Calculated properties

HSE06 on r2SCAN geometries predicts that an In atom (bonded to 7 O; to 6 O without the defect; 2.57 Å from the defect) at interstitial H (charge -1; as a hydroxyl; nearest metals In at 2.6 Å, Zn at 2.6 Å, Ga at 2.7 Å, In at 2.7 Å and In at 2.7 Å) in InGaZnO4 (amorphous) (remark: such values missed their lab check, which had only other elements; a learned potential made the glass; metals trap two of the electrons, and in HSE06 such forms are almost never as stable as charge +1) has a ¹¹⁵In quadrupole coupling C_Q (eQV_zz/h) of -303 MHz.